Computed values

When alpha-BiFeO3 (at 8 GPa) is calculated with PBEsol+U, the calculated energy band gap is 2.35 eV.
We ran AM05 on O6Pb2SbSc (space group #44) and found that its calculated energy band gap is 2.80 eV.
When CdO7Si2Sn (space group #5) (+0.75% biaxial strain in the (001) plane) is calculated with PBEsol, the calculated energy band gap is 2.36 eV.
We ran PBE0 on O9Pb3SnTi2 (space group #123) and found that its calculated energy band gap is 3.71 eV.